At the ωB97M-V//r2SCAN+rVV10 level, H2(ads) on a-SiO2, Si-CH3 site density 4.1 /nm² (coverage 0.69 per nm², intact) (remark: not checked against measurements; one small patch, and a learned potential made the glass) shows an E_slab+ads − E_slab − E_ads,free of -0.11 eV.